{"formula": "Ca₁₂Sr₁₇", "sg": "I4̄3m", "xc": "r2SCAN meta-GGA", "magnetic moment per atom [μB/atom]": 0.02}
{"formula": "PuAc₂Tl₃Se₆", "sg": "C2/m", "xc": "r2SCAN+rVV10", "magnetic moment per atom [μB/atom]": 0.42}
{"formula": "PuCu₂Cl₈", "sg": "P1̄", "xc": "r2SCAN+U+rVV10", "magnetic moment per atom [μB/atom]": 0.18}
{"formula": "RhFeCuO₄", "sg": "P4₁22", "xc": "r2SCAN+U", "magnetic moment per atom [μB/atom]": 0.57}
{"formula": "La₂Y₂CBi₂", "sg": "I4/mmm", "xc": "r2SCAN+rVV10", "magnetic moment per atom [μB/atom]": 0.16}
{"formula": "Ir₄RhCo₃", "sg": "Pmma", "xc": "r2SCAN meta-GGA", "magnetic moment per atom [μB/atom]": 0.00}
{"formula": "KAm2Br6", "sg": "P-31m", "xc": "r2SCAN+rVV10", "magnetic moment per atom [μB/atom]": 1.44}
{"formula": "Cr2CoIr", "sg": "I4/mmm", "xc": "r2SCAN meta-GGA", "magnetic moment per atom [μB/atom]": 0.00}
{"formula": "CaCrFeC2", "sg": "I-4m2", "xc": "r2SCAN meta-GGA", "magnetic moment per atom [μB/atom]": 0.00}
{"formula": "RuFeTaSc", "sg": "P4mm", "xc": "r2SCAN meta-GGA", "magnetic moment per atom [μB/atom]": 0.00}
{"formula": "GaMnSe₃", "sg": "Pnma", "xc": "r2SCAN meta-GGA", "magnetic moment per atom [μB/atom]": 0.80}
{"formula": "NpI₂Br", "sg": "C2/m", "xc": "r2SCAN+rVV10", "magnetic moment per atom [μB/atom]": 1.00}
{"formula": "manganese disulfide", "sg": "C2/m", "xc": "r2SCAN+rVV10", "magnetic moment per atom [μB/atom]": 0.00}
{"formula": "Co₅Y₁₂Sb", "sg": "Immm", "xc": "r2SCAN meta-GGA", "magnetic moment per atom [μB/atom]": 0.00}
{"formula": "Ti5CoZn4", "sg": "P4/mmm", "xc": "r2SCAN meta-GGA", "magnetic moment per atom [μB/atom]": 0.15}
{"formula": "Co₄Sc₃P₄", "sg": "Immm", "xc": "r2SCAN meta-GGA", "magnetic moment per atom [μB/atom]": 0.00}
{"formula": "ZnPd₁₄Ni", "sg": "Amm2", "xc": "r2SCAN meta-GGA", "magnetic moment per atom [μB/atom]": 0.33}
{"formula": "Sr3AtO7", "sg": "Cm", "xc": "r2SCAN meta-GGA", "magnetic moment per atom [μB/atom]": 0.09}
{"formula": "SrCuTiSe3", "sg": "Cmcm", "xc": "r2SCAN meta-GGA", "magnetic moment per atom [μB/atom]": 0.17}
{"formula": "MgCuP₂O₇", "sg": "P2₁/c", "xc": "r2SCAN+U", "magnetic moment per atom [μB/atom]": 0.00}
{"formula": "Ir₅Rh₄Fe₄", "sg": "I4/m", "xc": "r2SCAN meta-GGA", "magnetic moment per atom [μB/atom]": 0.00}
{"formula": "CuInV4S8", "sg": "I-4m2", "xc": "r2SCAN meta-GGA", "magnetic moment per atom [μB/atom]": 0.00}
{"formula": "RhMnBa₂O₆", "sg": "Fm3̄m", "xc": "r2SCAN+U", "magnetic moment per atom [μB/atom]": 0.58}
{"formula": "HfRbH₂Cl₈", "sg": "P1̄", "xc": "r2SCAN+rVV10", "magnetic moment per atom [μB/atom]": 0.08}
{"formula": "uranium diantimonide", "sg": "P4/nmm", "xc": "r2SCAN+rVV10", "magnetic moment per atom [μB/atom]": 0.00}
{"formula": "NiRh2Cu", "sg": "Pmm2", "xc": "r2SCAN meta-GGA", "magnetic moment per atom [μB/atom]": 0.55}
{"formula": "Pt₈NiV₂", "sg": "Immm", "xc": "r2SCAN meta-GGA", "magnetic moment per atom [μB/atom]": 0.06}
{"formula": "InSr₃O", "sg": "P6₃/mmc", "xc": "r2SCAN+rVV10", "magnetic moment per atom [μB/atom]": 0.16}
{"formula": "TiMnBa₂O₆", "sg": "R3̄m", "xc": "r2SCAN+U", "magnetic moment per atom [μB/atom]": 0.00}
{"formula": "Yb2VF8", "sg": "P-1", "xc": "r2SCAN+U", "magnetic moment per atom [μB/atom]": 0.00}
{"formula": "CePuO4", "sg": "R-3m", "xc": "r2SCAN+U", "magnetic moment per atom [μB/atom]": 0.67}
{"formula": "dhcp FeH", "sg": "P63/mmc", "xc": "r2SCAN meta-GGA", "magnetic moment per atom [μB/atom]": 1.29, "measured": "FeH (ε' (double hcp), P63/mmc): saturation moment per atom = 1.1 μB (0 K, approximate, x about 1)"}